First-principles data

clean GaAs(001)-c(4×4)β, neutral B atom on Ga's site, 1.28 nm² cell by HSE06-D3(BJ)//r²SCAN+rVV10 (remark: r2SCAN+rVV10 missed its lab check) -> segregation energy from the ninth to the third atomic layer (negative if favourable) -0.85 eV, ΔE(9→5) for segregation between atomic layers (negative if favourable) -0.08 eV, segregation energy from the ninth to the seventh atomic layer (negative if favorable) -0.09 eV